β-Mn2V2O7 (C2/m) by PBE (remark: not the ground state) => mean Mn–neighbor distance (6 nearest neighbors) 2.140 Å